rhombohedral Zn$_{5}$Sn (space group No. 155) by DFT (LDA) -> lowest q = 0 optical phonon frequency ν$_{opt}$ (minus sign if imaginary) 25.52 1/cm
Li2AuGa (space group F-43m) by DFT-PBE -> lowest q = 0 optical phonon frequency ν$_{opt}$ (minus sign if imaginary) 124.9 1/cm
B2 NiAl, ε_[111] = +2%, uniaxial by DFT (LDA) -> lowest q = 0 optical phonon frequency ν$_{opt}$ (minus sign if imaginary) 286.0 1/cm
trigonal Li$_{2}$MnN$_{2}$ (space group No. 164) by PET-OMat-S (machine-learned potential) -> lowest q = 0 optical phonon frequency ν$_{opt}$ (minus sign if imaginary) 295.9 1/cm
rhombohedral TlBiSe$_{2}$ (space group No. 166), biaxial ε$_{∥}$ = -1%, (0001) plane by DFT-PBEsol -> lowest q = 0 optical phonon frequency ν$_{opt}$ (minus sign if imaginary) 46.34 1/cm
tetragonal ordered ZnSe$_{0.5}$S$_{0.5}$ (space group No. 115), biaxial ε$_{∥}$ = -1%, (001) plane by PBE+D3(BJ) -> lowest q = 0 optical phonon frequency ν$_{opt}$ (minus sign if imaginary) 74.18 1/cm
rhombohedral Li$_{6}$MoO$_{6}$ (space group No. 148) by PET-MAD-S 1.6 (machine-learned potential) -> lowest q = 0 optical phonon frequency ν$_{opt}$ (minus sign if imaginary) 161.1 1/cm
cassiterite (SnO$_{2}$), biaxial ε$_{∥}$ = +3%, (001) plane by DFT-PBE -> lowest q = 0 optical phonon frequency ν$_{opt}$ (minus sign if imaginary) 131.0 1/cm
α-Sn (space group No. 227), biaxial ε$_{∥}$ = -1.5%, (001) plane by DFT (LDA) -> lowest q = 0 optical phonon frequency ν$_{opt}$ (minus sign if imaginary) 196.4 1/cm
CdHgSTe (space group R3m), at 0.5 GPa by MACE-MPA-0 (machine-learned potential) -> lowest q = 0 optical phonon frequency ν$_{opt}$ (minus sign if imaginary) 22.42 1/cm
trigonal InBN$_{2}$ (space group No. 156) by PET-OMat-S (machine-learned potential) -> lowest q = 0 optical phonon frequency ν$_{opt}$ (minus sign if imaginary) 166.3 1/cm
tetragonal HfO$_{2}$ (space group No. 137), pressurized to 3 GPa by PET-OMat-S+D3(BJ) (machine-learned potential) -> lowest q = 0 optical phonon frequency ν$_{opt}$ (minus sign if imaginary) 98.27 1/cm